Simulation summary

1. K₄Ag₂SbBi in Amm2, neutral V_K (site 2 of 2), 32-atom cell, chemical potentials of the pure elements: MS1 (remark: doubtful: it includes the strain energy of another functional's geometry) E_form 1.61 eV
2. (112̄0) ZnSe surface in R3m, thickness t = 6.0 Å: HSE06 VBM depth below vacuum 6.50 eV [measured: ZnSe (F-43m): ionisation energy 6.7 eV (approximate)]